First-principles data

Sc3PuS6 in P21/m
functional: DFT (r2SCAN)
nearest-neighbour Sc–S distance: 2.51 Å
nearest-neighbour Pu–S distance: 2.83 Å

Na2FeSe2 in Ibam
functional: DFT (r2SCAN)
nearest-neighbour Fe–Se distance: 2.46 Å
nearest-neighbour Na–Se distance: 2.94 Å

YZnGe in P63/mmc
functional: DFT (r2SCAN)
nearest-neighbour Zn–Ge distance: 2.39 Å
nearest-neighbour Y–Ge distance: 3.14 Å

La2RhPd in C2/m
functional: DFT (r2SCAN)
nearest-neighbour La–Rh distance: 2.89 Å
d_NN(Pd–Pd): 2.95 Å

Rb2Mo(IO3)6 in R-3
functional: DFT (r2SCAN)
nearest-neighbour I–O distance: 1.80 Å
nearest-neighbour Mo–O distance: 2.01 Å
nearest-neighbour Rb–O distance: 2.93 Å

BiMg2IrO8 in Cmmm
functional: DFT (r2SCAN)
nearest-neighbour Ir–O distance: 1.81 Å
nearest-neighbour Bi–O distance: 2.01 Å
nearest-neighbour Mg–O distance: 2.02 Å

C20H12N4S4 in P-1
functional: r²SCAN+rVV10
nearest-neighbour C–H distance: 1.08 Å
nearest-neighbour C–N distance: 1.33 Å
nearest-neighbour C–S distance: 1.77 Å

PdCu2Ag in P4/mmm
functional: DFT (r2SCAN)
nearest-neighbour Cu–Ag distance: 2.64 Å
nearest-neighbour Pd–Cu distance: 2.64 Å

Ba4AgGe in C2/c
functional: DFT (r2SCAN)
nearest-neighbour Ba–Ag distance: 3.35 Å
nearest-neighbour Ba–Ge distance: 3.45 Å

Sr2Mg3In in R-3m
functional: DFT (r2SCAN)
d_NN(Mg–Mg): 3.15 Å
nearest-neighbour Mg–In distance: 3.19 Å
nearest-neighbour Sr–In distance: 3.69 Å

FeGe2F6 in C2/c
functional: r²SCAN+U+rVV10
nearest-neighbour Ge–F distance: 1.88 Å
nearest-neighbour Fe–F distance: 2.06 Å

CaPd2Ga in P63/mmc
functional: DFT (r2SCAN)
nearest-neighbour Pd–Ga distance: 2.59 Å
nearest-neighbour Ca–Pd distance: 3.00 Å

Tl2PtU3O12 in R-3m
functional: DFT (r2SCAN)
nearest-neighbour Pt–O distance: 1.98 Å
nearest-neighbour U–O distance: 2.00 Å
nearest-neighbour Tl–O distance: 3.03 Å

YAgAl2 in Cmcm
functional: DFT (r2SCAN)
d_NN(Al–Al): 2.66 Å
nearest-neighbour Ag–Al distance: 2.70 Å
nearest-neighbour Y–Ag distance: 3.01 Å

Ca12Bi4N3S in Im-3m
functional: r²SCAN+rVV10
nearest-neighbour Ca–N distance: 2.30 Å
nearest-neighbour Ca–S distance: 2.68 Å
nearest-neighbour Ca–Bi distance: 3.52 Å

Tl4CaPu3O12 in Im-3m
functional: r²SCAN+U
nearest-neighbour Pu–O distance: 1.92 Å
nearest-neighbour Ca–O distance: 2.39 Å
nearest-neighbour Tl–O distance: 3.04 Å

LaPdSn2 in P21/m
functional: DFT (r2SCAN)
nearest-neighbour Pd–Sn distance: 2.61 Å
nearest-neighbour La–Sn distance: 3.38 Å

Ag2PoAt in P-1
functional: r²SCAN+rVV10
nearest-neighbour Ag–Po distance: 2.85 Å
d_NN(Ag–Ag): 2.86 Å
nearest-neighbour Ag–At distance: 2.93 Å

SrPdO3 in Cmcm
functional: DFT (r2SCAN)
nearest-neighbour Pd–O distance: 2.02 Å
nearest-neighbour Sr–O distance: 2.44 Å

RbTlS3 in P21
functional: r²SCAN+rVV10
d_NN(S–S): 2.06 Å
nearest-neighbour Tl–S distance: 2.50 Å
nearest-neighbour Rb–S distance: 3.20 Å

La2Ag3AuGa4 in P-4m2
functional: DFT (r2SCAN)
nearest-neighbour Ag–Ga distance: 2.54 Å
nearest-neighbour Au–Ga distance: 2.63 Å
nearest-neighbour La–Ga distance: 3.39 Å

EuCo2Ga3 in Cmcm
functional: DFT (r2SCAN)
nearest-neighbour Co–Ga distance: 2.41 Å
nearest-neighbour Eu–Ga distance: 3.19 Å

BiAsO3 in P21/m
functional: r²SCAN+rVV10
nearest-neighbour As–O distance: 1.72 Å
nearest-neighbour Bi–O distance: 2.14 Å

LiPaSeS2 in P21/m
functional: DFT (r2SCAN)
nearest-neighbour Li–S distance: 2.39 Å
nearest-neighbour Li–Se distance: 2.60 Å
nearest-neighbour Pa–S distance: 2.68 Å

SrMg2Rh in Cmcm
functional: DFT (r2SCAN)
nearest-neighbour Mg–Rh distance: 2.72 Å
nearest-neighbour Sr–Rh distance: 3.17 Å

LiCa3FeO6 in R-3c
functional: r²SCAN+U
nearest-neighbour Fe–O distance: 1.86 Å
nearest-neighbour Li–O distance: 2.16 Å
nearest-neighbour Ca–O distance: 2.35 Å

In6IrCl10 in P-1
functional: r²SCAN+rVV10
nearest-neighbour In–Cl distance: 2.49 Å
nearest-neighbour In–Ir distance: 2.56 Å

SrAc2PtO6 in P21/c
functional: DFT (r2SCAN)
nearest-neighbour Pt–O distance: 2.03 Å
nearest-neighbour Sr–O distance: 2.39 Å
nearest-neighbour Ac–O distance: 2.50 Å

Pd3Au2Ga in Cmmm
functional: DFT (r2SCAN)
nearest-neighbour Pd–Ga distance: 2.62 Å
nearest-neighbour Pd–Au distance: 2.70 Å

Mn3PdP2 in Pmc21
functional: DFT (r2SCAN)
nearest-neighbour Mn–P distance: 2.29 Å
nearest-neighbour Pd–P distance: 2.39 Å

Ta5S8 in P312
functional: r²SCAN+rVV10
nearest-neighbour Ta–S distance: 2.44 Å

La2CoZnC in P4/mmm
functional: DFT (r2SCAN)
nearest-neighbour Co–C distance: 1.82 Å
nearest-neighbour La–C distance: 2.70 Å
nearest-neighbour La–Zn distance: 3.25 Å